DFT results

r²SCAN predicts that TaNiCuAl in F-43m has a volume of 13.4 Å³/atom. PBEsol gives Rb2Na2ThO4 in C2/m a shear modulus (Hill average) of 22.23 GPa, a Young's modulus (Hill average) of 56.63 GPa, a Poisson's ratio (Hill average) of 0.274, a longitudinal speed of sound in a polycrystal of 3.817 km/s and a transverse speed of sound in a polycrystal of 2.131 km/s. r2SCAN+rVV10 gives CuSiSO2 in Pmc2_1 (at 1 gigapascals) (remark: doubtful: the k-mesh, or the interpolation on it, may be too coarse) a magnetic moment of 0.08 μB/atom. MACE-MPA-0 (machine-learned potential) predicts that BaPdO3 in P6_3/mmc has an energy relative to the P63mc structure of 23.67 meV/atom. r2SCAN+rVV10 predicts that La2Pt2O3N in Fmmm has a formation energy of -1.72 eV/atom. LDA predicts that AuInS2 in R-3m has a bulk modulus of 73 GPa. MS2 predicts that Al2BAs3 in P3m1 (+1% uniaxial strain along [0001]) has a volume of 20.0 Å³/atom. r²SCAN predicts that TiNbRu2 in P4/mmm (strained +1.2% in shear between [100] and [001]) has a calculated band gap of 0.00 eV. r²SCAN gives Ga2Al5P4Sb3 in R3m a lowest optical phonon at the zone centre (negative if imaginary) of 36.44 cm⁻¹, a mean lattice thermal conductivity at 300 K of 19.67 W/(m K), a lattice thermal conductivity across the c axis at 300 K of 24.46 W/(m K), a lattice thermal conductivity along the c axis at 300 K of 10.10 W/(m K) and a mean lattice thermal conductivity at 300 K with a single isotope of each element of 19.98 W/(m K). HSE06 predicts that ZnLuGaSe2STe in P1 has a lowest optical phonon at the zone centre (negative if imaginary) of 45.70 cm⁻¹. r2SCAN+rVV10 gives KCoO2 in P4/nmm (remark: not the ground state) a magnetic moment of 1.00 μB/atom. HSE03+SOC gives TiTaNi2Al4 in Pmm2 (-3% uniaxial strain along [001]) a density of states within about 0.2 eV of the Fermi level of 0.494 states/eV per atom, an energy relative to the unstrained cell of 8.300 meV/atom and a uniaxial stress, positive in tension of -6.119 GPa.